DFT results

Q: What does HSE06 give for a neutral N vacancy (site 2 of 3) in monoclinic C4Hf6N3Nb (space group Cm, monoclinic) (42-atom simulation cell)?
A: The D(E) averaged from about 0.4 eV below to about 0.4 eV above EF is 0.158 states/eV per atom.

Task: estimate the HSE06 result for a neutral Zn antisite on the Au site in hexagonal AuC2Nb4Zn (space group P-6m2, hexagonal) (32-atom simulation cell).
Answer: D(E) averaged from about 0.4 eV below to about 0.4 eV above EF 0.371 states/eV per atom

Q: What does MS2 give for cubic Ir3W (space group Pm-3m, cubic)?
A: The D(E) averaged from about 0.4 eV below to about 0.4 eV above EF is 0.750 states/eV per atom.

Task: estimate the LDA result for orthorhombic Au4Si4Y3 (space group Immm, orthorhombic).
Answer: D(E) averaged from about 0.4 eV below to about 0.4 eV above EF 0.380 states/eV per atom

Task: estimate the HSE06 result for a neutral B vacancy (5-fold site) in YTaCo4B4 (space group P4/mmm) (40-atom cell).
Answer: D(E) averaged from about 0.4 eV below to about 0.4 eV above EF 0.360 states/eV per atom

Task: estimate the PBEsol result for a substitutional Pb impurity at the Al site in orthorhombic AlGd3O (space group C222, orthorhombic) (sublattice concentration 1/6).
Answer: D(E) averaged from about 0.4 eV below to about 0.4 eV above EF 1.150 states/eV per atom, net spin magnetization integrated over the cell 0.037 μ_B and largest local magnetic moment (spin contribution) 6.921 μ_B

Task: estimate the r2SCAN+SOC result for a neutral Hf vacancy in HfZrCSb (space group P-3m1) (32-atom cell).
Answer: D(E) averaged from about 0.4 eV below to about 0.4 eV above EF 0.453 states/eV per atom

Q: What does HISS give for a neutral In vacancy in Nb2In (space group I4/mmm) (27-atom cell)?
A: The D(E) averaged from about 0.4 eV below to about 0.4 eV above EF is 0.548 states/eV per atom.

Q: What does optPBE-vdW give for orthorhombic AlAs2B6InSb6 (space group Fmm2, orthorhombic)?
A: The D(E) averaged from about 0.4 eV below to about 0.4 eV above EF is 0.114 states/eV per atom and the enthalpy of mixing ΔH_mix from the Pmm2 end members B3AlSb3As and B3InSb3As is 4.973 meV per atom.

Task: estimate the rev-vdW-DF2 result for a substitutional Ag impurity at the vanadium site in Cu3Au-type Ir3V (sublattice concentration 1/8).
Answer: D(E) averaged from about 0.4 eV below to about 0.4 eV above EF 0.709 states/eV per atom

Task: estimate the HISS result for trigonal Ga2La2NiPd3 (space group P3m1, trigonal).
Answer: D(E) averaged from about 0.4 eV below to about 0.4 eV above EF 0.451 states/eV per atom

Q: What does PBEsol give for monoclinic Ag2LiMgSc8Zn4 (space group P2/m, monoclinic)?
A: The D(E) averaged from about 0.4 eV below to about 0.4 eV above EF is 0.979 states/eV per atom and the enthalpy of mixing ΔH_mix from the R-3m end members MgSc4AgZn2 and LiSc4AgZn2 is -0.233 meV per atom.

Task: estimate the PBEsol result for a substitutional Cl impurity at the Se site (next to 1 In and 3 Sn) in rhombohedral In3Se8Sn3 (space group R-3m, rhombohedral) (sublattice concentration 1/16).
Answer: D(E) averaged from about 0.4 eV below to about 0.4 eV above EF 0.261 states/eV per atom

Q: What does PBEsol give for a substitutional Sb impurity at the Ge site (site 2 of 3) in monoclinic Ge3Sn2 (space group C2/m, monoclinic) (sublattice concentration 1/18)?
A: The D(E) averaged from about 0.4 eV below to about 0.4 eV above EF is 0.198 states/eV per atom.

Task: estimate the vdW-DF-C09 result for a neutral Rh antisite on the S site (site 2 of 4) in kingstonite (Rh3S4) (42-atom simulation cell).
Answer: D(E) averaged from about 0.4 eV below to about 0.4 eV above EF 0.344 states/eV per atom

Task: estimate the BEEF-vdW result for cubic Hf4Ni7PdSn4 (space group P-43m, cubic).
Answer: D(E) averaged from about 0.4 eV below to about 0.4 eV above EF 0.545 states/eV per atom and enthalpy of mixing ΔH_mix from the Fm-3m end members HfPd2Sn and HfNi2Sn 11.32 meV per atom

Task: estimate the HSE06 result for monoclinic Cu9In2Mg (space group C2/m, monoclinic).
Answer: D(E) averaged from about 0.4 eV below to about 0.4 eV above EF 0.299 states/eV per atom

Task: estimate the r2SCAN result for a substitutional P impurity at the S site in tetragonal Ba2S (space group P4/nmm, tetragonal) (sublattice concentration 1/8).
Answer: D(E) averaged from about 0.4 eV below to about 0.4 eV above EF 0.723 states/eV per atom

Task: estimate the r2SCAN+SOC result for a substitutional Pt impurity at the Ru site (site 1 of 2) in monoclinic Al6CoRh2Ru3 (space group C2/m, monoclinic) (sublattice concentration 1/6).
Answer: D(E) averaged from about 0.4 eV below to about 0.4 eV above EF 0.234 states/eV per atom

Task: estimate the r2SCAN result for a substitutional Si impurity at the Ge site in tetragonal Ge2W (space group I4/mmm, tetragonal) (sublattice concentration 1/18).
Answer: D(E) averaged from about 0.4 eV below to about 0.4 eV above EF 0.216 states/eV per atom

Q: What does r2SCAN give for trigonal As2RhZr6 (space group P31m, trigonal)?
A: The D(E) averaged from about 0.4 eV below to about 0.4 eV above EF is 0.765 states/eV per atom.

Task: estimate the HSE06 result for Pt3PdTe8 (space group C2/m).
Answer: D(E) averaged from about 0.4 eV below to about 0.4 eV above EF 0.304 states/eV per atom

When FePd3 (Cu3Au type, Pm-3m) is measured, the ordered moment is 2.86 μB (for Fe).
Q: What does LDA give for hexagonal FePd3 (space group P6_3/mmc, hexagonal)?
A: The D(E) averaged from about 0.4 eV below to about 0.4 eV above EF is 0.926 states/eV per atom, the spin polarization near EF is -41.01 % and the largest local magnetic moment (spin contribution) is 3.162 μ_B.

Task: estimate the r2SCAN result for monoclinic Cu2La5Ni5 (space group C2/m, monoclinic).
Answer: D(E) averaged from about 0.4 eV below to about 0.4 eV above EF 0.667 states/eV per atom

Task: estimate the r2SCAN result for rhombohedral Ge6SiSn (space group R3, rhombohedral).
Answer: D(E) averaged from about 0.4 eV below to about 0.4 eV above EF 0.135 states/eV per atom

Task: estimate the r2SCAN result for a neutral Mg antisite on the Pd site in rhombohedral Ag2Mg4Pd (space group R-3m, rhombohedral) (28-atom simulation cell).
Answer: D(E) averaged from about 0.4 eV below to about 0.4 eV above EF 0.305 states/eV per atom

Q: What does r2SCAN give for a substitutional Au impurity at the Co site in L21 Co2MnSi (sublattice concentration 1/16)?
A: The D(E) averaged from about 0.4 eV below to about 0.4 eV above EF is 0.247 states/eV per atom, the spin polarization near EF is 91.17 %, the net spin magnetization integrated over the cell is 42 μ_B and the largest local magnetic moment (spin contribution) is 3.300 μ_B.

Q: What does PBEsol give for a substitutional Ag impurity at the Ir site in hexagonal Ir3Mo (space group P6_3/mmc, hexagonal) (sublattice concentration 1/18)?
A: The D(E) averaged from about 0.4 eV below to about 0.4 eV above EF is 0.661 states/eV per atom.

Q: What does r2SCAN+SOC give for triclinic Ge2Ni5S8Sb (space group P1, triclinic) (small pair separation)?
A: The D(E) averaged from about 0.4 eV below to about 0.4 eV above EF is 0.639 states/eV per atom.

Task: estimate the rVV10 result for a neutral S vacancy (site 3 of 3) in Sn4S3Se4Te (space group Pm) (24-atom cell).
Answer: D(E) averaged from about 0.4 eV below to about 0.4 eV above EF 0.247 states/eV per atom

Q: What does HSE06 give for HfNi6Ga6 (space group C2/m)?
A: The D(E) averaged from about 0.4 eV below to about 0.4 eV above EF is 0.422 states/eV per atom.

Task: estimate the PBEsol result for monoclinic Al8Co5Pt (space group P2/m, monoclinic).
Answer: D(E) averaged from about 0.4 eV below to about 0.4 eV above EF 0.584 states/eV per atom and enthalpy of mixing ΔH_mix from the R-3m end members Pt3Al4 and Co3Al4 5.102 meV per atom